Computed values

At the r²SCAN level, a neutral vacancy on the calcium sublattice (V_Ca) (20-fold site) in Ca3Ag2Zn7 (C2/m, #12) (36-atom host supercell) shows an electronic density of states near the Fermi level (within about 0.4 eV) of 0.425 states/eV per atom.

At the SOGGA11 level, AgCu2AlS4 (I-42m, #121) shows an electronic density of states near the Fermi level (within about 0.4 eV) of 0.675 states/eV per atom.

According to GGA-PBEsol, neutral antisite gold on the tin sublattice (Au_Sn) in Sr3Au2Sn2 (C2/m, #12) (28-atom host supercell) has an electronic density of states near the Fermi level (within about 0.4 eV) of 0.505 states/eV per atom.

At the HSE level, a neutral Sb-on-Ni antisite in InNiSb (F-43m) (24-atom cell) (remark: doubtful) shows an electronic density of states near the Fermi level (within about 0.4 eV) of 0.351 states/eV per atom.

At the OFR2 level, Ti2VPd8 (C2/m, #12) shows an electronic density of states near the Fermi level (within about 0.4 eV) of 0.706 states/eV per atom.

At the GGA-PBEsol level, NbTi3O8 (C2/m, #12) shows an electronic density of states near the Fermi level (within about 0.4 eV) of 0.470 states/eV per atom.

At the r²SCAN level, Ge3Sn3Pb2 (C2, #5) shows an electronic density of states near the Fermi level (within about 0.4 eV) of 0.128 states/eV per atom.

According to r²SCAN+SOC, Ag8In2Sn (P-1, #2) has an electronic density of states near the Fermi level (within about 0.4 eV) of 0.267 states/eV per atom.

According to LDA, a neutral vacancy on the sulfur sublattice (V_S) (6-fold site) in Zr5P2S4 (R-3m, #166) (33-atom host supercell) has an electronic density of states near the Fermi level (within about 0.4 eV) of 0.453 states/eV per atom.

At the rVV10 level, a bromine substitutional on sulfur (Br_S) (next to 3 Pt) in Sn2Pt3S2Se8 (P3m1, #156) (sublattice concentration 1/6) shows an electronic density of states near the Fermi level (within about 0.4 eV) of 0.283 states/eV per atom.

At the GGA-PBEsol level, CrPt6Ni (P4/mmm) (remark: doubtful) shows an electronic density of states near the Fermi level (within about 0.4 eV) of 1.319 states/eV per atom, a spin polarization near the Fermi level of 34.13 % and a largest single-site spin moment (m_max) of 2.282 Bohr magnetons.

At the GGA-PBEsol level, a germanium substitutional on bismuth (Ge_Bi) in Cu4BiP10 (R3m, #160) (sublattice concentration 1/4) shows an electronic density of states near the Fermi level (within about 0.4 eV) of 0.150 states/eV per atom.